DFT results

## monoclinic PtPdNi2Si4 (Pm, #6), biaxially strained by -1.2% in the (010) plane
DFT (PBE) results
density of states within about 0.2 eV of the Fermi level: 0.329 states/eV per atom
energy relative to the unstrained cell: 2.278 meV/atom
mean in-plane stress, positive in tension: -1.894 GPa

## rhombohedral NiCu4 (R-3m, #166)
MEAM (force field) results
volume: 11.6 Å³ per atom

## tetragonal BaTiO3 (P4mm), on the lattice of PbTiO3
DFT (PBEsol) results
bulk modulus: 128 GPa
lab value: unstrained BaTiO3 (P4mm): bulk modulus = 162 GPa

## monoclinic GaAl3O6 (Cm, #8), -0.8% uniaxial deformation along [001]
DFT (PBE) results
hole mass (harmonic mean over directions): 3.817 m_e

## rhombohedral GaAlSb2 (R3m, #160), biaxially strained by +1% in the (0001) plane
PET-MAD-S 1.6 (machine-learned potential) results
remark: without LO-TO splitting
highest zone-center phonon frequency: 316 cm⁻¹

## cubic RuCoGa2 (Fm-3m, #225)
DFT (PBEsol) results
lattice constant a: 5.847 Å
density: 9.951 g/cm³
mean distance to the nearest neighbour: 2.532 Å

## BSb (F-43m)
r2SCAN meta-GGA results
remark: without LO-TO splitting
highest zone-center phonon frequency: 598 cm⁻¹

## TaTe2, atomically thin sheet
BLYP results
remark: without LO-TO splitting
highest zone-center phonon frequency: 190 cm⁻¹

## monoclinic TlTi5S8 (C2/m, #12)
GFN1-xTB (tight binding) results
volume: 17.7 Å³ per atom

## tetragonal Zn3Ge2 (P4/mbm, #127)
r2SCAN meta-GGA results
formation energy: 0.31 eV per atom

## tetragonal GaAl2 (I4/mmm, #139), at 4 gigapascals
DFT (PBE) results
remark: without LO-TO splitting
highest zone-center phonon frequency: 295 cm⁻¹

## tetragonal Zn4SSeTe2 (P-42m, #111)
r2SCAN0 results
computed smallest direct gap: 2.866 eV

## hexagonal CaPt2Al9 (P6/mmm, #191), biaxially strained by +1% in the (0001) plane
DFT (PBEsol) results
remark: doubtful
density of states within about 0.4 eV of the Fermi level: 0.342 states/eV per atom

## orthorhombic Hf2ZrSiO8 (Pmm2, #25)
MACE-MPA-0 (machine-learned potential) results
volume: 11.0 Å³ per atom

## CsGaBrF2 (Imm2)
PBEsol+D3(BJ) results
mean electron effective mass: 0.89 electron masses

## trigonal Ag2PtF6 (P-3m1, #164)
PET-MAD-S 1.6+D3(BJ) (machine-learned potential) results
remark: doubtful: the cell is unstable against strain in DFT
bulk modulus: 65 GPa

## monoclinic SnGe2Se3 (Cm, #8), +3% shear, axes [001] and [010]
DFT (PBEsol) results
mean distance to the nearest neighbour: 2.674 Å
shortest distance from Ge to its first shell of neighbours: 2.627 Å
longest distance from Ge to its first shell of neighbours: 3.154 Å

## orthorhombic Fe3NiB2 (Cmcm, #63), biaxially strained by -2% in the (001) plane
r2SCAN meta-GGA results
density of states within about 0.4 eV of the Fermi level: 0.488 states/eV per atom
spin polarisation near the Fermi level: -36.14 %
largest spin moment on one atom: 2.493 μB
energy relative to the unstrained cell: 10.27 meV/atom
mean in-plane stress, positive in tension: -9.599 GPa

## Cu2In3 (C2/m)
DFT (PBEsol) results
lowest optical phonon at the zone centre (negative if imaginary): 36.23 cm⁻¹

## InAlPAs (R3m)
PET-OMAD-S (machine-learned potential) results
remark: without LO-TO splitting
highest zone-center phonon frequency: 412 cm⁻¹

## cubic BaSrFeBiO6 (F-43m, #216), at 6 gigapascals
HSE06 hybrid DFT results
remark: not the ground state
net magnetic moment: 0.31 μB per atom

## tetragonal Au2ZnGeS4 (I-42m, #121)
r2SCAN meta-GGA results
formation energy: -0.29 eV per atom

## orthorhombic Mn2FeNi3 (Cmmm, #65)
DFT-LDA results
remark: doubtful
net magnetic moment: 0.58 μB per atom

## orthorhombic tridymite (SiO2) (C2221, #20), biaxially strained by +2% in the (001) plane
BKS (force field) results
lowest optical phonon at the zone centre (negative if imaginary): 32.59 cm⁻¹